Q: What does HSE06 hybrid DFT give for the Y$_{Zr}$–Y$_{Zr}$ complex in monoclinic zirconium(IV) oxide [No. 14] (charge -1, spin 1/2, about C1 symmetry, nucleus: Zr with 7 O at 2.06 to 2.24 Å, 2.12 Å from the atom with the most spin) (remark: this charge is never the stable one; the isotropic part is numerically unsure by about 3 MHz; the isotropic part lacks core polarization)?
A: The ⁹¹Zr principal hyperfine coupling constant of smallest magnitude is 11.2 MHz, the A(⁹¹Zr) principal value (middle in magnitude) is 12.3 MHz and the ⁹¹Zr principal hyperfine coupling constant of largest magnitude is 13.6 MHz.